First-principles data

Co7Ni2 [P-31m], neutral Ni vacancy, 27-atom cell, Ni-rich by PET-OMat-S (machine-learned potential) → E<sub>form</sub> 1.72 eV
V<sub>5</sub>Cr [No. 65], neutral missing vanadium atom (Va<sub>V</sub>) (site 1 of 3), Cr-rich case, periodic cell with 24 atoms by HSE06 (remark: doubtful: it includes the strain energy of another functional's geometry) → E<sub>form</sub> 4.14 eV
VWTaC3 [P3m1], (11-20) surface, 9.2 Å film by SG4 → work function φ 4.15 eV
CaCuW<sub>2</sub>O<sub>8</sub> [No. 2], neutral copper antisite on the tungsten site (Cu<sub>W</sub>), 36-atom cell, chemical potentials of the pure elements by r²SCAN+D3(BJ)-ATM (remark: doubtful: it includes the strain energy of another functional's geometry) → E<sub>form</sub> 11.17 eV
Ge3Se2Te [P21/m], (010) surface, 10.1 Å film by WC → electron affinity χ 4.38 eV
HfTaSSe<sub>3</sub> [No. 156] by optB88-vdW → average DOS within approximately ±0.4 eV of the Fermi level 0.369 states/eV per atom
Mg<sub>14</sub>CuAl [No. 187], neutral aluminum self-interstitial (Al<sub>i</sub>), 48-atom cell, chemical potentials of the pure elements by LDA (remark: doubtful: it includes the strain energy of another functional's geometry) → E<sub>form</sub> 0.28 eV
Cd<sub>2</sub>GeSe<sub>4</sub> [No. 82], neutral cadmium antisite on the germanium site (Cd<sub>Ge</sub>), 35-atom cell, chemical potentials of the pure elements by PBEsol (remark: doubtful) → E<sub>form</sub> 1.66 eV
tetragonal perovskite barium titanate by HSE06 → a-axis length 3.951 Å, lattice parameter c 4.132 Å, D<sub>calc</sub> 6.003 g/cm3, ⟨d<sub>NN</sub>⟩ 2.069 Å, average distance between Ti and its 6 nearest neighbours 2.011 Å; vs experiment: a = 3.98, c = 4.03 Å (tetragonal), density 6.02 g/cm³ (perovskite)
NbSe<sub>2</sub> (niobium diselenide) [No. 194], indium-on-niobium substitution (In<sub>Nb</sub>) (site 2 of 2), site fraction 1/12 by rev-vdW-DF2 (remark: doubtful: it includes the strain energy of another functional's geometry) → ΔE<sub>sub</sub> 3.12 eV
Be<sub>3</sub>N<sub>2</sub> (beryllium nitride), (10-10)-oriented film, ≈7 Å thick, Be → Mn substitution at the outermost Be sites by r2SCAN → net spin moment 0.67 Bohr magnetons per atom
ScNi2In [Fm-3m], Hf substituting for Sc, 1 in 8 by HSE06 → average DOS within approximately ±0.4 eV of the Fermi level 0.464 states/eV per atom